First-principles data

formula & space group & system & method & remark & result \\
\hline
Pb2SnMgSe4 & #6 & - & WC & - & orientationally averaged effective hole mass (harmonic average) 0.479 m_e \\
indium(II) telluride & #71 & - & r2SCAN & - & highest phonon frequency at q = 0 for the cell used in the calculation 157.8 cm^-1 \\
V6ZnSb & #200 & - & SOGGA11 & - & mean atomic volume 15.2 A^3/atom \\
Ti4TaV3Mn2 & #38 & - & BLYP & doubtful: it includes the strain energy of another functional's geometry & enthalpy of mixing ΔH_mix from the I4/mmm end members Ti2V2Mn and Ti2Ta2Mn 25.67 meV per atom \\
SrGaN & #129 & - & r2SCAN & - & ρλ along the c-axis 60.75 10⁻¹⁶ Ω m² \\
ZnGa2STe2Se & #1 & -0.8% biaxial strain in the (100) plane & r2SCAN+rVV10 & - & theoretical Eg (direct) 1.410 eV \\
In8SnPb & C2/m & -0.8% biaxial strain in the (010) plane & PBEsol & without LO-TO splitting & highest Γ-point phonon frequency 116 cm^-1 \\
HfTiMoNi & F-43m & - & AM05 & - & N(E) within ~0.2 eV of EF 0.523 states/eV per atom; average Fermi velocity 3.438 10⁵ m/s \\
scandium(II) oxide & #194 & - & MS-B86bl & - & mean atomic volume 11.4 A^3/atom \\
Mg2CdZn3S6 & P3m1 & - & r2SCAN & - & electron effective mass m* 0.26 m_e \\
Cs2NaAsBr2Cl4 & #139 & - & r2SCAN & - & mean atomic volume 31.0 A^3/atom \\
ScPdSn & #216 & - & LDA & - & elastic stiffness constant C44 33.77 GPa; ν_VRH 0.357; polycrystalline longitudinal sound velocity 4.717 km s⁻¹; transverse elastic wave velocity in the polycrystal 2.226 km s⁻¹; Debye temperature derived from elastic moduli 272.8 K \\